DFT results

Compound  Symmetry  Theory  Volume [Å³/atom]
InF  Pm-3m  WC  17.3